Computed values

formula & space group & system & functional & remark & site-projected net spin of p character (PAW sphere) [electrons] \\
\hline
monoclinic ZrO$_{2}$ & P2$_{1}$/c, No. 14 & N on the O site next to Ta on the Zr site, charge +1, spin 1/2, on the O site with 3 Zr at a mean 2.09 Å, about C1 symmetry, nucleus: O with 1 Ta at 1.93 Å and 2 Zr at 2.17 to 2.24 Å, 2.67 Å from the atom with the most spin & HSE06 & this charge is never the stable one & 0.050 \\
hafnon (HfSiO$_{4}$) & - & Sc on the Hf site, charge +1, spin 1, about C1 symmetry, nucleus: O with 1 Si at 1.65 Å and 2 Hf at 2.18 to 2.28 Å, 4.39 Å from the atom with the most spin & HSE06 & a lower, rearranged state exists & 0.207 \\
hexagonal La$_{2}$O$_{3}$ & P$\bar{3}$m1, No. 164 & Zr on the La site next to an O self-interstitial, charge +2, spin 1/2, about C1 symmetry, nucleus: O with 1 O at 1.33 Å and 4 La at 2.60 to 2.82 Å, 1.33 Å from the atom with the most spin & HSE06 & - & 0.282 \\
β-Ga$_{2}$O$_{3}$ & C2/m, No. 12 & Al on the Ga site next to Ca on the Ga site, charge +1, spin 1, on the Ga site with 6 O at a mean 2.00 Å and the Ga site with 6 O at a mean 2.00 Å, about C1 symmetry, nucleus: O with 2 Ga at 1.90 to 2.07 Å and 1 Ca at 2.31 Å, with the most spin & HSE06 & - & 0.680 \\
cubic Y$_{2}$O$_{3}$ & Ia$\bar{3}$, No. 206 & Ti on the Y site, charge +2, spin 1/2, on the Y site with 6 O at a mean 2.28 Å, about C1 symmetry, nucleus: O with 1 Ti at 1.96 Å and 3 Y at 2.39 to 2.53 Å, 2.94 Å from the atom with the most spin & HSE06 & - & 0.034 \\
baddeleyite-type HfO$_{2}$ & - & F on the O site next to In on the Hf site, charge -1, spin 1/2, on the O site with 3 Hf at a mean 2.08 Å, about C1 symmetry, nucleus: O with 3 Hf at 2.10 to 2.16 Å and 1 In at 2.33 Å, 2.33 Å from the atom with the most spin & HSE06 & this charge is never the stable one & 0.031 \\